Simulation summary

Calculations on Nb3B4 (Immm, No. 71) (biaxially strained by +0.8% in the (010) plane) with DFT (PBEsol) yield a density of states within about 0.2 eV of the Fermi energy of 0.288 states/eV per atom, an E_strained − E_unstrained of 2.293 meV/atom and an avg. in-plane stress (+ = tension) of 4.608 GPa. Calculations on Ir3Co4Ni (P4mm, No. 99) with r2SCAN meta-GGA (remark: doubtful) yield an enthalpy of formation of 0.1 eV per atom.